Computed values

| Compound | Symmetry | Case | Theory | Remark | Result |
|---|---|---|---|---|---|
| Ti3C2Si | P63/mmc | at 1.5 GPa | mTASK | - | electronic DOS in a window of about ±0.4 eV centered on the Fermi energy 0.275 states/eV per atom |
| TaV2W2Si10 | I4/mmm | - | LDA | - | electronic DOS in a window of about ±0.4 eV centered on the Fermi energy 0.286 states/eV per atom |
| Ni4Au2CuAgPb8 | C2/m | at 3 GPa | optB88-vdW | - | electronic DOS in a window of about ±0.4 eV centered on the Fermi energy 0.518 states/eV per atom |
| Ti4NbW3Cu4 | P-1 | - | HSE06 | - | electronic DOS in a window of about ±0.4 eV centered on the Fermi energy 0.513 states/eV per atom |
| MoSb2 | Pnnm | - | PBEsol | - | electronic DOS in a window of about ±0.4 eV centered on the Fermi energy 0.861 states/eV per atom |
| TiHf2VO8 | C222 | - | SOGGA11 | - | electronic DOS in a window of about ±0.4 eV centered on the Fermi energy 0.301 states/eV per atom; spin polarization near EF 87.98 %; maximum local spin moment 0.894 μB |
| CoNiV2Sb4 | P312 | - | PBEsol | doubtful: it relaxed to a cell whose proportions differ from the given one's by over 8% | electronic DOS in a window of about ±0.4 eV centered on the Fermi energy 0.739 states/eV per atom; spin polarization near EF -1.91 %; maximum local spin moment 0.834 μB; energy difference ΔE with respect to the P-3m1 ordered configuration -1.560 meV atom⁻¹ |
| Ti2Ta2SSe7 | P3m1 | on the lattice of Hf2Ta2SSe7 | r2SCAN+D3(BJ) | - | electronic DOS in a window of about ±0.4 eV centered on the Fermi energy 0.467 states/eV per atom |
| C6H14AgN4O12 | P-1 | - | LDA | doubtful: the average over energy may be far from the value at the Fermi level itself, and can even change the other way | electronic DOS in a window of about ±0.4 eV centered on the Fermi energy 0.106 states/eV per atom |
| MnPd11 | Immm | -0.8% biaxial strain in the (001) plane | r2SCAN | not the ground state | electronic DOS in a window of about ±0.4 eV centered on the Fermi energy 1.129 states/eV per atom; spin polarization near EF -18.58 %; maximum local spin moment 4.207 μB |
| FeIr2Zn | P4/mmm | +1% biaxial strain in the (001) plane | TPSS | - | electronic DOS in a window of about ±0.4 eV centered on the Fermi energy 0.795 states/eV per atom; maximum local spin moment 2.436 μB |
| Ti10Mn8FeRu | I4/mmm | - | PBEsol | - | electronic DOS in a window of about ±0.4 eV centered on the Fermi energy 1.010 states/eV per atom |
| FeSnPb | Ima2 | spins ferromagnetic | PBEsol | - | electronic DOS in a window of about ±0.4 eV centered on the Fermi energy 0.722 states/eV per atom; spin polarization near EF -30.55 %; maximum local spin moment 2.032 μB |
| IrCoCu2Al6 | P3m1 | - | r2SCAN | - | electronic DOS in a window of about ±0.4 eV centered on the Fermi energy 0.262 states/eV per atom |
| R-phase NiTi | P-3 | - | HISS | - | electronic DOS in a window of about ±0.4 eV centered on the Fermi energy 0.613 states/eV per atom |
| Fe5PtNi6 | Immm | - | r2SCAN | - | electronic DOS in a window of about ±0.4 eV centered on the Fermi energy 0.557 states/eV per atom; spin polarization near EF -50.64 %; maximum local spin moment 3.015 μB |
| TiCu3Al8 | C222 | at 12 GPa | LAK | - | electronic DOS in a window of about ±0.4 eV centered on the Fermi energy 0.336 states/eV per atom |
| Sn3Si5C8 | P3m1 | - | r2SCAN+rVV10 | - | electronic DOS in a window of about ±0.4 eV centered on the Fermi energy 0.179 states/eV per atom |
| C14 YOs2 | P6_3/mmc | +3.6% biaxial strain in the (0001) plane | LDA | - | electronic DOS in a window of about ±0.4 eV centered on the Fermi energy 1.027 states/eV per atom |
| Nb15In | Pm-3m | - | MS-B86bl | - | electronic DOS in a window of about ±0.4 eV centered on the Fermi energy 1.101 states/eV per atom |
| MnPd7 | I4/mmm | - | PBEsol | doubtful | electronic DOS in a window of about ±0.4 eV centered on the Fermi energy 1.194 states/eV per atom |
| Ni4Cu5Sn3 | P3m1 | - | rMS-RPBEl | - | electronic DOS in a window of about ±0.4 eV centered on the Fermi energy 0.461 states/eV per atom |
| Sc2PdPt | P4/mmm | - | PBEsol | - | electronic DOS in a window of about ±0.4 eV centered on the Fermi energy 0.648 states/eV per atom |
| IrMn | P4/mmm | +1.2% shear strain between [110] and [001] | rVV10 | - | electronic DOS in a window of about ±0.4 eV centered on the Fermi energy 1.044 states/eV per atom; strain-induced change in total energy 1.222 meV atom⁻¹; shear stress τ 2.414 GPa |